Computed values

| Formula | Symmetry | System | Method | Remark | Result |
|---|---|---|---|---|---|
| Sc9SbGe6 | P-6 | short dopant–dopant distance | HSE12 | - | DOS within ~0.4 eV of EF 0.428 states/eV per atom |
| δ-Pd2Al3 | P-3m1 | Mg replacing Al (6-fold site), 1 out of 27 | GGA-PBEsol | - | DOS within ~0.4 eV of EF 0.244 states/eV per atom |
| Pt2In3 | P-3m1 | Pd substituting for Pt, 1 in 18 | r2SCAN+SOC | - | DOS within ~0.4 eV of EF 0.220 states/eV per atom |
| TaNbCo3Al3 | P4mm | neutral missing Al atom (12-fold site), calculated in a cell of 32 atoms | GGA-PBEsol | - | DOS within ~0.4 eV of EF 0.795 states/eV per atom; net spin magnetisation per cell 0.000 Bohr magnetons; maximum local spin moment 0.000 Bohr magnetons |
| TiNiAl5 | Cm | - | r2SCAN+rVV10 | - | DOS within ~0.4 eV of EF 0.481 states/eV per atom |
| ZrTa2NbN4 | P4mm | Hf replacing Zr, 1 out of 4 | r²SCAN | - | DOS within ~0.4 eV of EF 0.377 states/eV per atom |
| Ir3Ni5 | Cmmm | - | HSE | - | DOS within ~0.4 eV of EF 0.820 states/eV per atom |
| Hf2TiSe4Te2 | C2/m | - | HSE06+D3(BJ) | doubtful | DOS within ~0.4 eV of EF 0.162 states/eV per atom |
| Co2NiCu3 | P3m1 | Fe replacing Cu (site 1 of 6), 16.7% Fe doping | DFT-LDA | - | DOS within ~0.4 eV of EF 1.046 states/eV per atom; maximum local spin moment 2.056 Bohr magnetons |
| Cr3N | P312 | - | HSE03 | - | DOS within ~0.4 eV of EF 0.732 states/eV per atom |
| Y2Pt2Bi | P4/mbm | neutral missing Y atom, calculated in a cell of 30 atoms | r²SCAN | - | DOS within ~0.4 eV of EF 0.423 states/eV per atom |
| CaRh3GaGe | P-6m2 | Cu replacing Ga, 1 out of 6 | r2SCAN+rVV10 | - | DOS within ~0.4 eV of EF 0.483 states/eV per atom |
| CrAu6In | P4/mmm | neutral antisite Cr on the In sublattice, calculated in a cell of 32 atoms | GGA-PBEsol | not the ground state | DOS within ~0.4 eV of EF 0.415 states/eV per atom; spin polarization P close to the Fermi level 1.43 %; net spin magnetisation per cell 20.74 Bohr magnetons; maximum local spin moment 3.806 Bohr magnetons |
| Os3As2 | P-3m1 | - | N12 | - | DOS within ~0.4 eV of EF 0.708 states/eV per atom |
| YZnGe | P63/mmc | Cu substituting for Zn, 1 in 12 | HSE03 | - | DOS within ~0.4 eV of EF 0.199 states/eV per atom |
| Hf2Zr3N5 | I4/mmm | neutral missing Hf atom, calculated in a cell of 50 atoms | SG4 | - | DOS within ~0.4 eV of EF 0.268 states/eV per atom |
| RhCu5Al6 | Cmmm | - | r²SCAN | - | DOS within ~0.4 eV of EF 0.174 states/eV per atom |
| Ca2Rh3Pt | R-3m | Co replacing Rh, 1 out of 12 | optB88-vdW | - | DOS within ~0.4 eV of EF 0.841 states/eV per atom; spin polarization P close to the Fermi level -14.89 %; net spin magnetisation per cell 1.906 Bohr magnetons; maximum local spin moment 1.426 Bohr magnetons |
| La4SbAs2Te | P2/m | neutral missing La atom (next to 3 As, 1 Sb and 2 Te), calculated in a cell of 32 atoms | HSE | - | DOS within ~0.4 eV of EF 0.137 states/eV per atom |
| Ca2Pt6Si3 | P31m | - | OFR2 | - | DOS within ~0.4 eV of EF 0.386 states/eV per atom |
| TaMo2S6 | - | atomically thin sheet | r2SCAN+SOC | - | DOS within ~0.4 eV of EF 0.287 states/eV per atom |
| Pt4GaSi | P4/mmm | neutral antisite Si on the Pt sublattice, calculated in a cell of 24 atoms | vdW-DF-cx | - | DOS within ~0.4 eV of EF 0.357 states/eV per atom |
| Ca3ZnIn4N4 | I4mm | - | AM05 | doubtful | DOS within ~0.4 eV of EF 0.120 states/eV per atom |
| Pt5Cu7 | P3m1 | Ga replacing Pt (site 2 of 5), 20% Ga doping | rMS-RPBEl | - | DOS within ~0.4 eV of EF 0.474 states/eV per atom |
| PdAu4Ag4 | I4/mmm | Pt replacing Ag, 1 out of 12 | r²SCAN | - | DOS within ~0.4 eV of EF 0.278 states/eV per atom |
| LaRhGa6 | P4/mmm | neutral Ga vacancy (5-fold site), 32-atom cell | HSE12s | - | DOS within ~0.4 eV of EF 0.298 states/eV per atom |
| ZrCuGa | Pnma | Mn replacing Cu, 1 out of 8 | GGA-PBEsol | - | DOS within ~0.4 eV of EF 0.692 states/eV per atom; spin polarization P close to the Fermi level 1.99 %; maximum local spin moment 1.864 Bohr magnetons |
| La2Ni2GeSi | P-6m2 | neutral missing Si atom, calculated in a cell of 24 atoms | GGA-PBEsol | - | DOS within ~0.4 eV of EF 0.920 states/eV per atom |
| Zr2PtAu3 | P4mm | Hf substituting for Zr (next to 6 Au and 4 Pt), 1 in 8 | WC | - | DOS within ~0.4 eV of EF 0.408 states/eV per atom |
| CaLaPdCu | F-43m | Sr replacing La, 1 out of 8 | r²SCAN | - | DOS within ~0.4 eV of EF 0.605 states/eV per atom |
| SrAg3Ga2 | P6/mmm | Pb replacing Ga, 1 out of 12 | r2SCAN+SOC | - | DOS within ~0.4 eV of EF 0.430 states/eV per atom |
| HfPtZn | P-62m | - | rMS-RPBEl | - | DOS within ~0.4 eV of EF 0.572 states/eV per atom |